Computed values

Mo4SeTe7 (P3m1), +1% biaxial strain in the (0001) plane
functional: DFT (PBE)
remark: doubtful
electron effective mass: 0.79 electron masses

O4TiV (I-4m2, #119), uniaxial [001] strain of +3.6%
functional: r2SCAN meta-GGA
computed band gap: 0.00 eV

Ag7Cr5O12 (C2, #5)
functional: PBE+U
magnetic moment: 0.62 μB per atom

AgCuF4 (P21/c, #14), applied [001]–[010] shear of +1.2%
functional: PBE+D3(BJ)
energy relative to the unstrained cell: -0.394 meV/atom
shear stress: 0.082 GPa

PrTl3 (Pm-3m, #221)
functional: PET-OMat-S (machine-learned potential)
remark: not the ground state
longitudinal speed of sound in a polycrystal: 2.381 km/s
transverse speed of sound in a polycrystal: 1.130 km/s
elastic Debye temperature: 123.4 K

FeNbO6Pb2 (P4/mmm, #123), uniaxial [001] strain of +0.8%
functional: DFT (PBEsol)
density of states within about 0.2 eV of the Fermi level: 0.317 states/eV per atom
spin polarisation near the Fermi level: -46.35 %
largest spin moment on one atom: 3.033 μB
energy relative to the unstrained cell: 0.311 meV/atom
uniaxial stress, positive in tension: 0.760 GPa
observed: unstrained PbFe0.5Nb0.5O3 (alloy, rhombohedral perovskite, R3): ordered moment 2.55 μB (polycrystal, for Fe, 4.2 K, neutron diffraction)

half-Heusler FeSbTi
functional: DFT (PBE)
remark: doubtful
elastic Debye temperature: 361.3 K

Al4PSb3 (P-43m, #215)
functional: DFT (PBEsol)
density: 3.922 g/cm³
mean distance to the nearest neighbour: 2.514 Å
lattice constant a: 5.977 Å
mean distance from the Sb site to its 4 nearest neighbours: 2.642 Å